LaIrIn4 (Pmma), (001) surface, 7.4 Å film / vdW-DF-C09 / density of states N(E) averaged over approximately EF ± 0.2 eV: 0.673 states/eV per atom